First-principles data

MgCd2STe2 (P3m1) was studied in LDA, where its electron effective mass equals 0.10 m_0.

B7P2As3Sb2 (R3m) was studied in GFN1-xTB (tight binding), where its electron effective mass equals 0.41 m_0.